First-principles data

Task: estimate the r2SCAN result for Mn3Fe2Co2 (Fmmm) (at 1.5 GPa).
Answer: maximum distance from Fe to its first-shell neighbors 2.970 Å and volumetric strain -1.071 %

Q: What does r²SCAN+SOC give for MgMnNb6 (#200) (-1.6% uniaxial strain along [111])?
A: The total energy per atom referenced to zero strain is 0.999 meV/atom and the axial stress under uniaxial loading (tensile positive) is -1.138 GPa.

Task: estimate the SevenNet-0 (machine-learned potential) result for Hg8SSe7 (P3m1).
Answer: lowest zone-center optical phonon frequency (negative if imaginary) 10.68 cm⁻¹

Q: What does r2SCAN give for CaBi2ZrO6 (R3) (remark: doubtful)?
A: The m_h* (harmonic average over directions) is 2.999 m0.

Task: estimate the PBEsol result for ordered Sn0.5Ge0.5Se (#123).
Answer: volume per atom 24.0 A^3/atom

Task: estimate the PET-MAD-S 1.6 (machine-learned potential) result for SnAl2ZnN4 (#6) (+2% biaxial strain in the (001) plane, other dimensions held).
Answer: total energy per atom referenced to zero strain 12.30 meV/atom and average of the two in-plane principal stresses (tension taken as positive) 7.956 GPa

Task: estimate the PBEsol result for ordered MgTe0.25Se0.25S2.5 (#2) (at 1 GPa).
Answer: volume per atom 20.3 A^3/atom

Q: What does r2SCAN give for TiTa2NiAl8 (Fmmm) (Fmmm order with 100% unlike pairs)?
A: The density of states within about 0.4 eV of the Fermi energy is 0.393 states/eV per atom and the total energy with respect to the Pmm2-ordered phase is 17.01 meV/atom.

Q: What does MACE-MPA-0 (machine-learned potential) give for Ga2Au3PdCa2 (#156)?
A: The bulk modulus B_0 is 58 GPa.

Task: estimate the PET-OMat-S (machine-learned potential) result for Mg4Bi2N (I4/mmm).
Answer: bulk modulus B_0 58 GPa

Task: estimate the PBEsol result for Co4IrTi (#216) (+2.4% uniaxial strain along [001]).
Answer: net magnetization 0.99 μB per atom

Task: estimate the r²SCAN+rVV10 result for SnH3BrClF (#62).
Answer: volume per atom 20.6 A^3/atom